First-principles data

La₃Mg₄Y (P4/mmm)
functional: DFT-PBEsol
remark: doubtful
density of states within about 0.2 eV of the Fermi level: 1.020 states/eV per atom

BaSr2Ti3O9 (P-3m1), +0.8% uniaxial strain along [11-20]
functional: DFT-PBEsol
energy relative to the unstrained cell: 0.620 meV/atom
uniaxial stress, positive in tension: 2.287 GPa